Calculated properties

* CrNbS5 (P21/m), (20-1) surface, ending in S over Cr, 2 S (out of NbS2), S, S, Nb (out of NbS2) and Cr: r2SCAN+rVV10 work function φ 5.51 eV